{"formula": "Sn₂₅.₅Ga₅.₉In₃.₅O₆₅.₁ glass", "xc": "r2SCAN+rVV10", "remark": "a learned potential made the glass", "harmonic specific heat at 100 K [kJ/(kg K)]": 0.160, "harmonic specific heat at 150 K [kJ/(kg K)]": 0.240, "harmonic specific heat at 200 K [kJ/(kg K)]": 0.303, "harmonic specific heat at 250 K [kJ/(kg K)]": 0.350, "harmonic specific heat at 300 K [kJ/(kg K)]": 0.385, "harmonic specific heat at 400 K [kJ/(kg K)]": 0.430}